First-principles data

Mg6 S1 Se2 Te3 (Pm), +1.2% isotropic strain within the (100) plane by r2SCAN => calculated minimum direct energy gap 2.605 eV
MgCd2ZnSe4 (R3m), on the lattice of MgCd2ZnS4 by AM05+U => calculated minimum direct energy gap 1.242 eV
Rb2PtSe2 (Immm) by HSE06 => calculated minimum direct energy gap 2.667 eV
Cs2KRbPt2C4 (Cm), -2% biaxial strain in the (010) plane by PBEsol => calculated minimum direct energy gap 1.006 eV
K3Ag2AuCl6 (C2/m) by rev-vdW-DF2 => calculated minimum direct energy gap 3.328 eV
Al4 As1 B2 N4 P1 (Cm) by r2SCAN => calculated minimum direct energy gap 1.472 eV
Br1 Na1 O6 Ra2 (Fm-3m), -1.5% isotropic strain within the (001) plane by HSE06 => calculated minimum direct energy gap 2.854 eV
ordered Hg0.2Zn0.8Se0.6Te0.4 (R3m) by HISS => calculated minimum direct energy gap 0.750 eV, directionally averaged hole effective mass (harmonic mean) 0.270 m_e
Cd2 Pb1 S3 (Imm2), uniaxial strain ε = +1.5% along [001] by PBEsol => calculated minimum direct energy gap 1.865 eV
HP1-SiS2 (P21/c) by HSE06+D3 => calculated minimum direct energy gap 4.527 eV
CuAl3P2Te2 (P-4m2) by HISS => calculated minimum direct energy gap 1.662 eV
Ca5 Mg1 S1 Se5 (Cm) by PBEsol+SOC => calculated minimum direct energy gap 2.552 eV
Be2 Cd1 Hg2 Te5 (R3m) by r2SCAN => calculated minimum direct energy gap 0.500 eV
Cd2 O6 P1 Y1 (R-3) by HSE06 => calculated minimum direct energy gap 3.635 eV
B2 Be1 C2 (Pnnm) by HSE06 => calculated minimum direct energy gap 2.635 eV
Ga2 Ge1 Te1 (I-42d), +1% isotropic strain within the (001) plane by LAK => calculated minimum direct energy gap 0.898 eV
La1 Li1 O1 Se1 (P4/nmm) by r²SCAN+D3(BJ) => calculated minimum direct energy gap 3.328 eV
Ga2Al3Sb5 (I-4m2) by HISS => calculated minimum direct energy gap 1.701 eV
In1 N4 Sc2 Y1 (P2/m) by rVV10 => calculated minimum direct energy gap 0.837 eV
Br1 Cl5 Cs2 Ge1 (I4mm), uniaxial strain ε = +1.6% along [110] by HISS => calculated minimum direct energy gap 3.846 eV, strain energy E_s 0.285 meV per atom, tension-positive uniaxial stress 0.180 GPa
ordered CdS0.25Se0.75 (R3m), +2% biaxial (0001) strain at constant perpendicular cell length by HSE06 => calculated minimum direct energy gap 1.461 eV, strain energy E_s 8.107 meV per atom, ⟨σ_∥⟩ (tension positive) 2.216 GPa
MgZn4SSe4 (R3m), at 1.5 GPa by DD-PBE0 => calculated minimum direct energy gap 2.772 eV
Ge1 Hf2 N4 (I-42d), uniaxial strain ε = -1.2% along [001] by HSE06 => calculated minimum direct energy gap 2.695 eV, strain energy E_s 1.564 meV per atom, tension-positive uniaxial stress -3.334 GPa
La1 Lu1 O8 V2 (I-4m2), -0.5% isotropic strain within the (001) plane by r2SCAN => calculated minimum direct energy gap 3.378 eV
spinel CdAl2O4 (Fd-3m), +3% shear strain between [110] and [001] by PBEsol => calculated minimum direct energy gap 2.613 eV
zirconium silicate (I41/amd) by TPSSh => calculated minimum direct energy gap 6.090 eV
ordered Sn0.25Si0.75 (C2/m) by HISS => calculated minimum direct energy gap 1.097 eV
ordered Mg0.25Cd0.25Zn0.5S (Amm2) by DD-r²SCANH => calculated minimum direct energy gap 3.698 eV
As2 Ga1 In2 P1 (P3m1) by PBEsol0 => calculated minimum direct energy gap 1.114 eV
ScSnSbTe4 (R3m), -1% uniaxial strain along [0001] by rVV10 => calculated minimum direct energy gap 0.443 eV
Ga3Al3TeSe2S3 (P31m) by DSH+SOC => calculated minimum direct energy gap 2.755 eV
C3 Si2 Ti1 (P63mc), uniaxial strain ε = +2% along [0001] by HSE06 => calculated minimum direct energy gap 2.229 eV